DFT results

According to r2SCAN+rVV10, a top Mg atom (originally bonded to 5 O) carrying 2 acac (the surface has 2 H on its O atoms) on MgO(100) at zero adsorbate coverage (simulation cell with a 1.41 nm² cross-section parallel to the surface) (remark: a state may be metastable; crowded by its periodic images) has a Mg Bader charge of 1.76 e, a summed ligand Bader charge of -1.83 e, an outward movement of the Mg atom of 1.11 Å, a smallest bond length linking the magnesium atom to the surface of 2.02 Å and a number of remaining Mg–surface bonds of 2.
At the r2SCAN+rVV10 level, a top Mg atom (originally bonded to 5 Cl) carrying 2 H (the surface has 2 Cl fewer) on (10$\bar{1}$4)-oriented MgCl$_{2}$ surface (simulation cell with a 1.56 nm² cross-section parallel to the surface) shows a Mg Bader charge of 1.71 e, a summed ligand Bader charge of -1.63 e, an outward movement of the Mg atom of -0.32 Å, a smallest bond length linking the magnesium atom to the surface of 2.40 Å and a number of remaining Mg–surface bonds of 3.